With phonons at Γ and the response to a field (r2SCAN+rVV10), we obtain for the zinc indium telluride Zn$_{5}$In$_{2}$Te$_{8}$ in C2, #5 (temperature: 900, bands: hse06, carriers: electrons, doping: 19) a static dielectric constant ε$_{s}$ (AMSET input) of 11.3 and an effective PO phonon energy ħω_PO of 21 meV. With phonons at Γ and the response to a field (r2SCAN), we obtain for CsPN$_{2}$ in C2/c, #15 a static dielectric constant ε$_{s}$ (AMSET input) of 8.3 and an effective PO phonon energy ħω_PO of 24 meV. With phonons at Γ and the response to a field (r2SCAN+rVV10), we obtain for CaPb3Te4 in Cmmm (temperature: 600, carriers: holes, doping: 19) a static dielectric constant ε$_{s}$ (AMSET input) of 84.3 and an effective PO phonon energy ħω_PO of 14 meV. Calculations on the lithium indium aluminum selenide Li$_{2}$InAlSe$_{4}$ in I-4, #82 with phonons at Γ and the response to a field (r2SCAN+rVV10) yield a static dielectric constant ε$_{s}$ (AMSET input) of 7.6 and an effective PO phonon energy ħω_PO of 34 meV. Calculations on MgZnS2 in P-4m2 with phonons at Γ and the response to a field (r2SCAN+rVV10) yield a static dielectric constant ε$_{s}$ (AMSET input) of 7.3 and an effective PO phonon energy ħω_PO of 47 meV. Calculations on the barium zinc sulfide Ba$_{2}$ZnS$_{3}$ in Pnma, #62 with phonons at Γ and the response to a field (r2SCAN+rVV10) yield a static dielectric constant ε$_{s}$ (AMSET input) of 12.0 and an effective PO phonon energy ħω_PO of 32 meV. With phonons at Γ and the response to a field (r2SCAN+rVV10), we obtain for the scandium indium sulfide ScIn$_{3}$S$_{6}$ in I4$_{1}$/amd, #141 (temperature: 900, bands: hse06, carriers: holes, doping: 19) a static dielectric constant ε$_{s}$ (AMSET input) of 13.0 and an effective PO phonon energy ħω_PO of 38 meV. With phonons at Γ and the response to a field (r2SCAN), we obtain for the iron aluminum silicide Fe$_{3}$Al$_{2}$Si$_{3}$ in P-1, #2 a static dielectric constant ε$_{s}$ (AMSET input) of 44.2 and an effective PO phonon energy ħω_PO of 49 meV.